DFT results

With BEEF-vdW, we obtain for rhombohedral VCl₃ (vanadium trichloride) [R3̄] a m_spin(V) of 1.82 Bohr magnetons.
With PBE+D3, we obtain for C15 ZrV₂ [Fd3̄m] a m_spin(V) of 0.00 Bohr magnetons.
With GGA-PBEsol, we obtain for C15 HfV₂ [Fd3̄m] a m_spin(V) of 0.00 Bohr magnetons.
Calculations on orthorhombic VIr with optB86b-vdW yield a m_spin(V) of 0.00 Bohr magnetons.